SnLi<sub>4</sub> (space group R-3m)
functional: r²SCAN
unscreened plasma frequency ω<sub>p</sub> from the r²SCAN functional: 3.61 eV
r2SCAN resistivity of a square wire of width 8 nm at 300 K: 60.0 μΩ cm
ρ<sub>ph</sub>(77 K) from Ziman's resistivity formula: 6.99 μΩ cm
r2SCAN Drude scattering time τ at 300 K: 9.4 fs
temperature coefficient of the phonon-limited resistivity at 300 K in r2SCAN: 0.369 % per K
resistivity anisotropy ρ<sub>max</sub>/ρ<sub>min</sub> (r2SCAN): 1.56

Nd<sub>2</sub>GeBr<sub>2</sub> (space group P-3m1), temperature: 300, mass of: Br, mass: 287.6
functional: Boltzmann equation in r2SCAN+rVV10, with Br's mass set to 287.6
relative coherence contribution to the lattice thermal conductivity at 300 K (BTE, r2SCAN, one element's mass changed): 2.89 %
4-phonon to total scattering rate ratio τ<sub>4ph</sub>⁻¹/τ<sub>tot</sub>⁻¹ for heat-carrying modes with one element's mass rescaled (phonon BTE, r2SCAN, 300 K): 6.5 %
mean free path Λ<sub>50</sub> at which the normalized cumulative κ<sub>lat</sub> reaches 0.5 (r²SCAN BTE, one element's mass modified, T = 300 K): 41.2 nm
BTE-calculated LTC along the a axis at 300 K using r2SCAN with one element assigned a different mass: 3.26 W/(m K)
b-direction κ<sub>ph</sub> at 300 K from the Peierls–Boltzmann equation at the r²SCAN level, with one element assigned a different atomic mass: 3.26 W/(m K)
r²SCAN Boltzmann transport lattice thermal conductivity κ<sub>lat</sub> along c at 300 K with an artificial mass for one element: 0.50 W/(m K)